With PBE, we obtain for the neutral Si vacancy (V_Si) (site 2 of 4) in TiTaSi4 (space group No. 38) (30-atom supercell, referenced to the pure elements) (remark: doubtful: it includes the strain energy of another functional's geometry) an E_form of -0.54 eV. Calculations on a (001) slab of Sr2VO4 (≈13 Å thick, Sr → Pb substitution at the outermost Sr sites) with r2SCAN yield a calculated E_gap of 0.00 eV. Calculations on LaSO (110) (space group No. 64) (thickness t = 8.0 Å) with PBEsol yield an electron affinity (EA) of 1.74 eV. Calculations on the neutral Ga vacancy (V_Ga) in ordered In0.5Ga0.5S (space group No. 160) (28 atoms per supercell) with PBE+D3(BJ) yield an average outward movement of the atoms coordinating the defect site of -0.540 Å and a maximum host-atom displacement of 1.228 Å. Calculations on MnP-type nickel monosilicide (100) (space group No. 62) (thickness t = 10.2 Å) with vdW-DF-cx yield a work function of 4.96 eV. Measurements on NiSi (Pnma) find a work function of 4.84 eV. With rSCAN, we obtain for Mg2CdIn2SiO8 (space group No. 8) an electron band mass of 0.29 mₑ. Calculations on In3P2As (space group No. 119) with PBE yield a lattice constant a of 4.269 Å and a unit cell dimension c of 18.07 Å. With PBE, we obtain for M-yttrium tantalate (010) (thickness t = 5.5 Å) an ionization energy of 7.06 eV. With PBE, we obtain for a nanosheet of Ga6TeS5 a calculated E_gap of 2.12 eV. With r2SCAN, we obtain for Cu substituting for Ni in CoNiSi4 (space group P4/mmm) (1 in 4) a substitution energy E_sub of 1.72 eV. With PBEsol, we obtain for CoAg (11-20) (space group No. 187) (thickness t = 8.0 Å) a work function of 4.29 eV. Calculations on the (010) surface of CoNiSi (space group Pnma) (3.6 Å film) with PBE yield a work function of 4.49 eV. With PBE, we obtain for the neutral Mo vacancy (V_Mo) in a sheet of ordered W0.5Mo0.5S2 (36 atoms per supercell) an electron affinity (EA) of 5.44 eV. Calculations on ordered Cd0.5Hg0.5S (11-20) (space group No. 156) (thickness t = 8.3 Å) with PBEsol yield a ⟨d_NN⟩ of 2.478 Å, a film thickness measured between the outermost atomic centers of 6.591 Å and a minimum distance between any two atoms of 2.442 Å. With r2SCAN+D3(BJ), we obtain for ScCu2GaO4 (11-20) (space group No. 164) (thickness t = 6.2 Å) an electron affinity (EA) of 3.12 eV. Calculations on SnGe3S2Se2 (space group Pm) with rVV10 yield a lattice constant a of 4.504 Å, a length of lattice vector b of 7.827 Å, a unit cell dimension c of 11.15 Å, a calculated density of 4.718 g cm⁻³, a ⟨d_NN⟩ of 2.548 Å and a lattice parameter β (conventional cell) of 90.64 deg. Calculations on PtNiGe2 (110) (space group No. 26) (thickness t = 12.4 Å) with PBE yield a ⟨d_NN⟩ of 2.410 Å, a film thickness measured between the outermost atomic centers of 11.30 Å and a minimum distance between any two atoms of 2.317 Å. With PET-OMat-S (machine-learned potential), we obtain for a P substitutional on S (P_S) (site 2 of 3) in NbWS3Se (space group No. 156) (1/12 substitution) (remark: doubtful: it includes the strain energy of another functional's geometry) a substitution energy E_sub of 1.35 eV. Calculations on the neutral O vacancy (V_O) in anti-K2NiF4-type Ca4Sb2O (35 atoms per supercell) with HSE06+D3(BJ) yield a calculated electronic gap between occupied and empty levels of 0.855 eV. Calculations on Ni2InSb (100) (space group No. 31) (thickness t = 7.6 Å) with PBE yield a work function of 4.36 eV. With GFN1-xTB (tight binding), we obtain for Ge5C3 (space group No. 215) a compression modulus of 121 GPa. With PBEsol, we obtain for Sn2Ge4TeSe5 (space group No. 1) an average volume per atom of 24.2 Å³ per atom. With PBEsol, we obtain for SrPbF4 (space group No. 166) a lattice constant a of 4.126 Å, a unit cell dimension c of 20.17 Å, a calculated density of 6.211 g cm⁻³, a ⟨d_NN⟩ of 2.506 Å and a minimum distance between any two atoms of 2.490 Å. With r2SCAN+D3(BJ), we obtain for aluminum monoselenide (space group No. 12) a lattice constant a of 10.13 Å, a length of lattice vector b of 3.752 Å, a unit cell dimension c of 5.731 Å, a calculated density of 3.358 g cm⁻³, a ⟨d_NN⟩ of 2.449 Å and a lattice parameter β (conventional cell) of 105.8 deg. With HSE06@PBE, we obtain for the (11-20) surface of CdZnS2 (space group R3m) (8.0 Å film) a calculated lowest direct bandgap of 2.934 eV. With PBEsol, we obtain for an In substitutional on Hf (In_Hf) in GeHfO4 (space group No. 216) (1/4 substitution) (remark: doubtful) a substitution energy E_sub of 8.31 eV. Calculations on ordered In0.5Ga0.5Sb (11-20) (space group No. 156) (thickness t = 9.1 Å) with HSEsol yield a calculated E_gap of 1.44 eV. Experimentally, bulk In0.5Ga0.5Sb (alloy, F-43m) has a band gap of 0.43 eV. With PBE, we obtain for Fe4CoNi2 (space group R-3m) a density of electronic states g(E) within roughly 0.2 eV on either side of the Fermi level of 1.136 states/eV per atom, a spin polarisation of the electronic states near the Fermi level of -72.72 % and a maximum spin magnetic moment on a single atom of 2.755 μB. With PBEsol, we obtain for the (100) surface of WMo3C4 (space group Imm2) (5.8 Å film) a work function of 4.42 eV. Calculations on lithium oxide (110) (space group No. 225) (thickness t = 8.2 Å) with HSE06@PBE yield a calculated lowest direct bandgap of 4.793 eV. Calculations on CoWP (space group No. 62) with r2SCAN+rVV10 (remark: doubtful: it includes the strain energy of another functional's geometry) yield an enthalpy of formation of -0.40 eV/atom. Calculations on Tl2As2TiS6 (10-10) (space group No. 147) (thickness t = 11.4 Å) with PBE yield an electron affinity (EA) of 3.91 eV.